Computed values

TASK run on CSe2 (P42/mnm, no. 136), at 2 GPa (remark: doubtful) finished: hole mass (harmonic mean over directions) = 0.643 m_e
HSE06+D3 run on α-O (C2/m, no. 12), at 1.5 GPa finished: hole mass (harmonic mean over directions) = 4.034 m_e, largest spin moment on one atom = 0.831 μB
optB86b-vdW run on PbMgS2 (P3m1), at 8 GPa finished: hole mass (harmonic mean over directions) = 0.521 m_e
PBEsol run on bronze-phase TiO2, [100] axis strained uniaxially by +1% (remark: doubtful) finished: hole mass (harmonic mean over directions) = 3.897 m_e [observed: unstrained TiO2 (anatase, I41/amd): hole mass = 0.8 m_e (298 K)]
HLE17 run on AlGaSe2 (Cm, no. 8), lattice fixed to that of AlGaTe2 finished: hole mass (harmonic mean over directions) = 1.085 m_e
LAK run on Ga4Al3As7 (R3, no. 146), at 2 GPa (remark: doubtful: the result may owe much to the strain of another method's geometry) finished: hole mass (harmonic mean over directions) = 0.224 m_e
HSE06+D3 run on AgTlBr2Cl2 (Cm, no. 8) (remark: doubtful) finished: hole mass (harmonic mean over directions) = 1.425 m_e
PBEsol run on AlGaN2 (P3m1, no. 156) finished: hole mass (harmonic mean over directions) = 0.607 m_e